LDA on r2SCAN+rVV10 geometries gives an unsupported w-GaN(0001) film (P6_3mc, 6 cation layers) (NH2⁻/H⁺ adsorbed on the positive/negative polar surface, 2 of each per 2×2 supercell of area 35 Å²) (remark: not checked against measurements; unsure, as the film's gap is nearly or fully closed in r2SCAN+rVV10; includes the effect of the field from its faces' net charge) an excess energy per surface area (mean of both faces, relative to the crystal and free NH3 at 0 K) of 1.121 J/m², an energy relative to the bulk wurtzite (P63mc) phase and free NH3 at 0 K of 204.9 meV per cation and an energy change from the bare film (per pair of charges put on the faces, taking up NH3, negative if favorable) of -4.608 eV.

one-shot HSE06 on r2SCAN+rVV10 orbitals and geometries predicts that a free-standing (001) film of 6 cation layers cut from tetragonal (P42/nmc) ZrO2 (indexed on a 3.6 × 3.6 × 5.2 Å cell, with 1 × (O replaced by 2 F) on each face per 26 Å² cell) (remark: not checked against measurements; the film left that phase as it relaxed, and what it became depends on the search) has an excess energy per surface area (mean of both faces, relative to the crystal and free HF and H2O at 0 K) of -0.396 J/m² and an energy relative to the bulk monoclinic (P21/c) phase and free HF and H2O at 0 K of -9.8 meV per cation.